According to DD-PBE0 on HSE06 geometries, Mo_Al in alpha-alumina (charge +2, spin 1/2, about C1 symmetry, nucleus: Mo with 6 O at 1.81 to 2.02 Å, part of the defect and with the most spin) (remark: transition-metal guests' couplings missed their lab check; the orbital term is left out, and may be large) has an isotropic ⁹⁵Mo hyperfine coupling a of 99.2 MHz and an anisotropic ⁹⁵Mo hyperfine constant b (A∥ = a + 2b) of 36.6 MHz. According to DD-PBE0 on HSE06 geometries, the (N_O + Mo_In) complex in bixbyite indium oxide (charge +1, spin 1/2, on the In site with 6 O at a mean 2.19 Å, about C1 symmetry, nucleus: Mo with 1 N at 1.76 Å and 5 O at 1.99 to 2.21 Å, part of the defect and with the most spin) (remark: transition-metal guests' couplings missed their lab check; the orbital term is left out, and may be large) has an isotropic ⁹⁵Mo hyperfine coupling a of 104 MHz and an anisotropic ⁹⁵Mo hyperfine constant b (A∥ = a + 2b) of 32.3 MHz.